amorphous InGaZnO4 quenched at 3 K/ps, O atom (bonded to 3 In and 1 Ga; 2.94 Å from the defect) at an O vacancy holding one H (charge +1; as H on metal; the missing O was bonded to 2 In and 1 Zn; nearest metals Zn at 1.8 Å, In at 2.1 Å, In at 2.1 Å, Ga at 3.3 Å and Zn at 3.5 Å) by LAK on r2SCAN geometries (remark: such values missed their lab check; a learned potential made the glass) -> ¹⁷O QCC (C_Q) -2.12 MHz